B2NP in Pmn21 by DFT-PBEsol -> shear modulus (Hill average) 204.4 GPa, Young's modulus (Hill average) 472.3 GPa, Poisson's ratio (Hill average) 0.155, Vickers hardness (empirical estimate) 30.87 GPa, longitudinal speed of sound in a polycrystal 12.44 km/s
LaIrGa3 in I4mm by PET-OMat-S (machine-learned potential) -> shear modulus (Hill average) 25.20 GPa, Young's modulus (Hill average) 68.55 GPa, elastic constant C11 117.2 GPa, elastic constant C12 51.29 GPa, elastic constant C13 68.07 GPa, elastic constant C33 134.0 GPa
MgBeZn2Te4 in P3m1 by MACE-MPA-0 (machine-learned potential) -> shear modulus (Hill average) 19.73 GPa, Young's modulus (Hill average) 51.84 GPa, elastic constant C11 73.33 GPa, elastic constant C12 35.43 GPa, elastic constant C13 26.18 GPa, elastic constant C33 96.11 GPa
ferroelectric lithium tantalate by DFT (LDA) -> shear modulus (Hill average) 96.60 GPa, Young's modulus (Hill average) 235.5 GPa, elastic constant C11 250.4 GPa, elastic constant C12 55.12 GPa, elastic constant C13 92.45 GPa, elastic constant C33 286.8 GPa; vs observed: shear modulus 92.02 GPa (trigonal, 298 K, Hill average of measured adiabatic single-crystal elastic constants), Young's modulus 200 GPa (approximate value), C11 237.8 GPa (trigonal, single crystal, 293 K, ultrasonic), C12 47 GPa (single crystal, 298 K, constant field), C13 81.1 GPa (single crystal, 298 K, constant electric field), C33 276 GPa (298 K)
ordered Cd0.25Zn0.75Se0.625S0.125Te0.25 in Cm by Stillinger-Weber (force field) -> shear modulus (Hill average) 31.22 GPa, Young's modulus (Hill average) 81.23 GPa, highest zone-centre vibration of the computed cell 408.9 cm⁻¹, energy of mixing from CdZn3Se3Te and CdZn3S3Te in the Imm2 structure 0.392 meV/atom, Poisson's ratio (Hill average) 0.301, longitudinal speed of sound in a polycrystal 4.512 km/s
ordered AlP0.25As0.25Sb0.5 in Amm2 by PET-OMat-S (machine-learned potential) -> shear modulus (Hill average) 33.87 GPa, Young's modulus (Hill average) 85.35 GPa, Poisson's ratio (Hill average) 0.260, Vickers hardness (empirical estimate) 5.115 GPa, longitudinal speed of sound in a polycrystal 5.345 km/s, transverse speed of sound in a polycrystal 3.044 km/s
BaSrCoVO6 in F-43m by DFT-r2SCAN -> shear modulus (Hill average) 111.7 GPa, Young's modulus (Hill average) 278.9 GPa, highest zone-centre vibration of the computed cell 730.5 cm⁻¹, Poisson's ratio (Hill average) 0.249, longitudinal speed of sound in a polycrystal 7.288 km/s, transverse speed of sound in a polycrystal 4.216 km/s
MgBiS2Br in C2/m by DFT-PBEsol -> shear modulus (Hill average) 25.74 GPa, Young's modulus (Hill average) 64.52 GPa, Poisson's ratio (Hill average) 0.253, longitudinal speed of sound in a polycrystal 3.797 km/s, transverse speed of sound in a polycrystal 2.183 km/s